Computed values

Formula	Case	Functional	Remark	Result
a-InGaZnO4 (cooling rate 270 K/ps)	O atom (bonded to 2 Ga and 2 Zn; 3.85 Å from the defect) at interstitial H (charge +1; as a hydroxyl; nearest metals Ga at 2.3 Å, Zn at 2.5 Å, Zn at 2.6 Å, Ga at 2.6 Å and Zn at 2.8 Å)	HSE06 on r²SCAN geometries	such values missed their lab check; a learned potential made the glass; includes a lasting rearrangement of the glass	NQCC C_Q for ¹⁷O -2.09 MHz
amorphous In-Ga oxide (In:Ga = 3:1)	O atom (bonded to 1 In and 2 Ga; to 2 In and 2 Ga without the defect; 2.77 Å from the defect) at an O vacancy holding two H (charge +2; as one H on metal and a hydroxyl; the missing O was bonded to 1 In and 2 Ga; nearest metals In at 1.8 Å, Ga at 1.8 Å, Ga at 2.7 Å, Ga at 2.9 Å and Ga at 3.5 Å)	LAK on r²SCAN geometries	such values missed their lab check; a learned potential made the glass; the sign means little, as η is near 1	NQCC C_Q for ¹⁷O -4.78 MHz
a-In–Ga–Zn–O with cation ratio In:Ga:Zn = 1:3:2	O atom (bonded to 1 In, 1 Ga and 1 Zn; 3.92 Å from the defect) at interstitial H (charge -1; as H on metal; nearest metals Zn at 1.8 Å, In at 1.8 Å, Ga at 2.6 Å, Zn at 2.9 Å and Zn at 3.0 Å)	HSE06 on r²SCAN geometries	such values missed their lab check; a learned potential made the glass; usually not the lowest form at this charge; the sign means little, as η is near 1	NQCC C_Q for ¹⁷O 4.40 MHz
amorphous Ga-Zn oxide (Ga:Zn = 2:1)	O atom (bonded to 1 Ga and 2 Zn; 3.07 Å from the defect) at an O vacancy holding one H (charge +1; as H on metal; the missing O was bonded to 2 Ga and 1 Zn; nearest metals Ga at 1.8 Å, Zn at 2.0 Å, Ga at 2.5 Å, Zn at 3.1 Å and Ga at 3.3 Å)	r²SCAN	such values missed their lab check; a learned potential made the glass	NQCC C_Q for ¹⁷O 5.15 MHz; electric field gradient asymmetry parameter 0.32
a-In–Ga–Zn–O with cation ratio In:Ga:Zn = 5:1:3	O atom (bonded to 1 In, 1 Ga and 1 Zn; 2.99 Å from the defect) at an O vacancy (charge 0; the missing O was bonded to 2 In, 1 Ga and 1 Zn; nearest metals Ga at 1.7 Å, Zn at 1.7 Å, In at 2.5 Å, In at 3.0 Å and Ga at 3.5 Å)	LAK on r²SCAN geometries	such values missed their lab check; a learned potential made the glass	NQCC C_Q for ¹⁷O 4.59 MHz
a-In–Ga–Zn–O with cation ratio In:Ga:Zn = 2:1:3	O atom (bonded to 1 In, 1 Ga and 1 Zn at 1.84 to 2.14 Å), defect-free, melt-quenched sample 1	HSE06 on r²SCAN geometries	such values missed their lab check; a learned potential made the glass	NQCC C_Q for ¹⁷O 5.01 MHz
amorphous In-Ga-Zn oxide (In:Ga:Zn = 2:1:1)	O atom (bonded to 3 In; 3.15 Å from the defect) at an O vacancy (charge 0; the missing O was bonded to 3 In and 1 Zn; nearest metals Zn at 1.7 Å, In at 1.8 Å, In at 2.2 Å, In at 2.6 Å and Zn at 3.5 Å)	r²SCAN	such values missed their lab check; a learned potential made the glass	NQCC C_Q for ¹⁷O 5.26 MHz; electric field gradient asymmetry parameter 0.31
amorphous In-Ga-Zn oxide (In:Ga:Zn = 10:1:1)	O atom (bonded to 3 In and 1 Zn; 3.13 Å from the defect) at an O vacancy holding one H (charge -1; as H on metal; the missing O was bonded to 3 In and 1 Zn; nearest metals In at 1.7 Å, In at 2.0 Å, In at 2.3 Å, In at 3.5 Å and In at 3.9 Å)	LAK on r²SCAN geometries	such values missed their lab check; a learned potential made the glass; it may ionize in a larger cell; metals trap two of the electrons, and in HSE06 such forms are almost never as stable as charge +1; the sign means little, as η is near 1	NQCC C_Q for ¹⁷O -2.19 MHz
a-In–Ga–Zn–O with cation ratio In:Ga:Zn = 4:1:1	O atom (bonded to 1 In, 1 Ga and 2 Zn; 3.67 Å from the defect) at interstitial H (charge -1; as a hydroxyl; nearest metals In at 2.6 Å, In at 2.6 Å, Zn at 2.7 Å, In at 2.8 Å and In at 2.8 Å)	r²SCAN	such values missed their lab check; a learned potential made the glass; metals trap two of the electrons, and in HSE06 such forms are almost never as stable as charge +1	NQCC C_Q for ¹⁷O -2.98 MHz; electric field gradient asymmetry parameter 0.84
amorphous Ga-Zn oxide (Ga:Zn = 1:2)	O atom (bonded to 1 Ga and 3 Zn; 2.72 Å from the defect) at an O vacancy holding one H (charge -1; as H on metal; the missing O was bonded to 2 Ga and 1 Zn; nearest metals Ga at 1.6 Å, Ga at 1.7 Å, Zn at 2.1 Å, Zn at 2.6 Å and Zn at 3.5 Å)	LAK on r²SCAN geometries	such values missed their lab check; a learned potential made the glass; metals trap two of the electrons, and in HSE06 such forms are almost never as stable as charge +1	NQCC C_Q for ¹⁷O 3.80 MHz
In-Ga-O in the amorphous phase (In:Ga at. ratio 1:1)	O atom (bonded to 3 In and 1 Ga at 1.91 to 2.44 Å), defect-free, melt-quenched sample 1	r²SCAN	such values missed their lab check; a learned potential made the glass	NQCC C_Q for ¹⁷O -2.03 MHz; electric field gradient asymmetry parameter 0.34
amorphous In-Ga oxide (In:Ga = 2:1)	O atom (bonded to 3 In and 1 Ga; 2.95 Å from the defect) at an O vacancy (charge +2; the missing O was bonded to 2 In and 1 Ga; nearest metals Ga at 1.8 Å, In at 2.5 Å, In at 2.6 Å, In at 2.9 Å and In at 3.4 Å)	LAK on r²SCAN geometries	such values missed their lab check; a learned potential made the glass; includes a lasting rearrangement of the glass	NQCC C_Q for ¹⁷O 1.88 MHz
In-Zn-O in the amorphous phase (In:Zn at. ratio 1:3)	O atom (bonded to 1 In and 3 Zn; 3.88 Å from the defect) at an O vacancy holding two H (charge +2; as one H on metal and a hydroxyl; the missing O was bonded to 3 In and 1 Zn; nearest metals Zn at 2.1 Å, In at 2.1 Å, In at 2.2 Å, In at 2.7 Å and Zn at 2.8 Å)	HSE06 on r²SCAN geometries	such values missed their lab check; a learned potential made the glass	NQCC C_Q for ¹⁷O -3.01 MHz
non-crystalline In2O3	O atom (bonded to 3 In; to 4 In without the defect; 2.72 Å from the defect) at interstitial H (charge -1; as a hydroxyl; nearest metals In at 2.6 Å, In at 2.7 Å, In at 2.7 Å, In at 2.8 Å and In at 2.9 Å)	LAK on r²SCAN geometries	such values missed their lab check; a learned potential made the glass; it may ionize in a larger cell; metals trap two of the electrons, and in HSE06 such forms are almost never as stable as charge +1	NQCC C_Q for ¹⁷O 3.47 MHz
amorphous In-Ga-Zn oxide (In:Ga:Zn = 4:2:3)	O atom (bonded to 2 In and 1 Ga; 3.91 Å from the defect) at interstitial H (charge -1; as H on metal; nearest metals In at 1.9 Å, In at 2.1 Å, In at 3.0 Å, Zn at 3.3 Å and Ga at 3.6 Å)	HSE06 on r²SCAN geometries	such values missed their lab check; a learned potential made the glass; usually not the lowest form at this charge	NQCC C_Q for ¹⁷O 4.87 MHz
non-crystalline Ga2O3	O atom (bonded to 3 Ga; 3.17 Å from the defect) at an O vacancy holding one H (charge +1; as H on metal; the missing O was bonded to 3 Ga; nearest metals Ga at 1.7 Å, Ga at 2.5 Å, Ga at 2.6 Å, Ga at 3.6 Å and Ga at 3.6 Å)	HSE06 on r²SCAN geometries	such values missed their lab check; a learned potential made the glass; includes a lasting rearrangement of the glass	NQCC C_Q for ¹⁷O -6.07 MHz
a-In–Ga–Zn–O with cation ratio In:Ga:Zn = 2:1:2	O atom (bonded to 3 In at 2.09 to 2.12 Å), defect-free, melt-quenched sample 2	HSE06 on r²SCAN geometries	such values missed their lab check; a learned potential made the glass	NQCC C_Q for ¹⁷O 4.67 MHz
amorphous In-Ga-Zn oxide (In:Ga:Zn = 1:1:4)	O atom (bonded to 2 In, 1 Ga and 1 Zn at 1.82 to 2.57 Å), defect-free, quenched sample 4	r²SCAN with semicore states	such values missed their lab check; a learned potential made the glass	NQCC C_Q for ¹⁷O 3.60 MHz
In-Zn-O in the amorphous phase (In:Zn at. ratio 5:1)	O atom (bonded to 2 In and 2 Zn; 3.38 Å from the defect) at interstitial H (charge -1; as a hydroxyl; nearest metals Zn at 2.1 Å, In at 2.5 Å, In at 2.5 Å, In at 2.6 Å and In at 3.2 Å)	HSE06 on r²SCAN geometries	such values missed their lab check; a learned potential made the glass; it may ionize in a larger cell; metals trap two of the electrons, and in HSE06 such forms are almost never as stable as charge +1	NQCC C_Q for ¹⁷O -2.45 MHz